DFT results

[RPBE] 3-atom cobalt cluster on the (111) surface of rhodium, lowest-energy isomer identified, without surface reaction (remark: the same calculation in r2SCAN+rVV10 missed its lab check): per-atom dissociation energy of the supported cluster into isolated adatoms = 0.41 eV, E_(N−1) + E1 − EN (adsorbed clusters and isolated adatom) = 0.88 eV, energy per atom relative to the bulk metal = 0.75 eV, per-atom atomisation energy of the adsorbed cluster into gas-phase atoms, leaving the clean slab = 3.60 eV